DFT results

trigonal gold vanadium oxide Au3VO4 (#164) was studied in r2SCAN, where its calculated density equals 8.11 g/cm3 and its energy relative to competing phases equals 181 meV atom⁻¹.
triclinic Tl2NiGeO4 (#2) was studied in r2SCAN+U, where its largest site-resolved magnetic moment equals 1.66 μB, its saturation magnetization equals 0.00 T and its ferromagnetic stabilization energy relative to the lowest competing magnetic order equals -3.5 meV per magnetic atom.
Within HSE06, trigonal MgAl2Sb2Se4 (#164) is found to have a calculated direct gap E_g^dir of 0.94 eV.
rhombohedral manganese titanium telluride MnTiTe2 (#166) was studied in r2SCAN, where its magnetization M equals 0.00 μ_B/atom.
Within r2SCAN, tetragonal Ni4PdPt intermetallic (#123) is found to have a calculated band-gap energy of 0.00 eV.
cubic silver scandium fluoride AgScF6 (#225) was studied in HSE06, where its calculated direct gap E_g^dir equals 3.18 eV.
monoclinic Ta2NiO4Se2 (#6) was studied in r2SCAN+rVV10, where its heat of formation equals -2.12 eV per atom.
rhombohedral Y2Fe3Os intermetallic (#166) was studied in r2SCAN (remark: the magnetic order is undecided), where its largest site-resolved magnetic moment equals 2.76 μB, its saturation magnetization equals 0.00 T, its magnitude of the spin polarization at the Fermi level equals 0.00 % and its ferromagnetic stabilization energy relative to the lowest competing magnetic order equals -1.7 meV per magnetic atom.
Within r2SCAN, Ge2MoN4 (P21/m) is found to have a heat of formation of -0.23 eV per atom.
monoclinic niobium molybdenum oxide Nb2MoO7 (#14) was studied in r2SCAN+rVV10, where its heat of formation equals -2.69 eV per atom.
Within PBEsol, a (112) slab of orthorhombic Cr2P (dichromium phosphide) (#62) is found to have an E_vac − E_F of 4.43 eV.
Within r2SCAN+U, monoclinic NiVO(AsO4) (#15) (remark: the magnetic order is undecided) is found to have a largest site-resolved magnetic moment of 1.71 μB, a saturation magnetization of 0.50 T and a ferromagnetic stabilization energy relative to the lowest competing magnetic order of 0.0 meV per magnetic atom.
Within r2SCAN, monoclinic lithium aluminum hydride LiAl2H7 (#15) is found to have a heat of formation of -0.16 eV per atom.
Within r2SCAN, the (10-11) surface of CsNi4As7 (R-3) (no spin) (remark: may be polar) is found to have a surface energy per unit area of 0.07 J/m^2.
Within r2SCAN+rVV10, triclinic cobalt aluminum sulfide Co2Al2S5 (#1) is found to have a magnetization M of 0.08 μ_B/atom.
tetragonal lithium zinc iron telluride LiZn2FeTe4 (#121) was studied in r2SCAN+rVV10, where its calculated density equals 5.14 g/cm3, its energy relative to competing phases equals 74 meV atom⁻¹ and its cohesive energy (E_coh) equals 2.94 eV per atom.